At the r2SCAN+rVV10 level, Zn3 adsorbed on single-layer 1T-SnS2 (most stable structure located, not reacted with the substrate) (remark: this method missed its lab check; the flat form isn't level) shows a per-atom energy with the bulk metal as zero of 0.85 eV and a cohesive energy per atom of the adsorbed cluster, including its bonding to the surface, vs. free atoms (positive = bound) of 0.83 eV.

At the RPBE level, Pd_3 on clean distorted-cubic TaN(100) (most stable structure located, not reacted with the substrate) (remark: the same calculation in r2SCAN+rVV10 missed its lab check; this method wrongly makes the bulk metal magnetic; a soft, vacancy-free slab, unlike the real crystal) shows a per-atom energy with the bulk metal as zero of 0.45 eV.